Simulation summary

Q: What does PBEsol+D3 give for AgAuCuSbSe4 (I-4, #82) (remark: doubtful: it includes the strain energy of another functional's geometry)?
A: The energy of mixing from Ag2CuSbSe4 and Au2CuSbSe4 in the I-42m structure is 2.271 meV/atom.